Calculated properties

With revPBE, we obtain for B substituting for Si in Ge5Si (I-4m2) (1 in 5) (remark: doubtful: it includes the strain energy of another functional's geometry) a substitution energy of 1.02 eV.
With HSE06@PBE, we obtain for a film, in (10-11) orientation, of NaNbO3 (ca. 9 Å thick, outermost oxygen exchanged for sulfur) an electron affinity of 2.86 eV.
Calculations on Sn4GeSi3 (Pmm2) with SCAN yield a formation energy of 0.16 eV/atom.
Calculations on RuIr2Si6 (No. 139) with DFT (PBEsol) yield a lattice constant a of 3.952 Å, a lattice constant c of 17.48 Å, a density of 7.957 g/cm³, a mean distance to the nearest neighbour of 2.449 Å and a shortest distance between two atoms of 2.445 Å.
With LDA+SOC, we obtain for a nanosheet of 1T-HfSe2 (No. 164) (1L) an electron affinity of 5.23 eV.
Calculations on δ-Al3Ni2 with DFT (PBE) yield a calculated band gap of 0.00 eV.
Calculations on In(Cd) in Cd2Sn2AsP3 (No. 5) (substitution level 1/8) with PET-OMat-S (machine-learned potential) yield a substitution energy of 0.02 eV.
Calculations on InSb (110) (6.9 Å thick film) with DFT (r2SCAN) yield an electron affinity of 4.35 eV. In the lab, it shows an electron affinity of 4.59 eV (single crystal, (110) face, photoelectric threshold minus gap).